Calculated properties

HSE06 run on Bi₃SbTe₆ (No. 166), H-for-Te substitution, ordered alloy, Wyckoff 6c, site NN: 3 Bi, d_avg = 3.07 Å (remark: this charge state isn't settled) finished: distance from the H atom to its nearest neighbour, Te (charge +3) = 1.68 Å, displacement of the H atom from the lattice site (charge +3) = 2.10 Å, distance from the H atom to its nearest neighbour, Bi (charge +1) = 1.90 Å, displacement of the H atom from the lattice site (charge +1) = 1.18 Å, distance from the H atom to its nearest neighbour, Bi (charge -3) = 1.84 Å, displacement of the H atom from the lattice site (charge -3) = 1.53 Å